Crystal	Space group	Method	Bulk elastic modulus [GPa]
LiClO4	Pnma, orthorhombic	r2SCAN meta-GGA	30
RuIr11	Cmmm, orthorhombic	r2SCAN meta-GGA	377
DyMn2Si2	I4/mmm	r2SCAN meta-GGA	131
Ti3SiO8	C2/c, monoclinic	r2SCAN+U	249
ordered Hf0.5Ti0.5Mn2	R3m, rhombohedral	r2SCAN meta-GGA	56
LiBe4P3	I4mm, tetragonal	r2SCAN meta-GGA	55
ZnCo2MnO4	Pmc21, orthorhombic	r2SCAN+U	138
Th3P2N2	R-3m	r2SCAN meta-GGA	112
YRuSiO6	P-31c, trigonal	r2SCAN meta-GGA	186
Ni3CuGe3Si	Pm	DFT (PBEsol)	141
Ti4MoNi3	P4/mmm, tetragonal	r2SCAN meta-GGA	174
Co2PdS4	Imma, orthorhombic	DFT (PBEsol)	146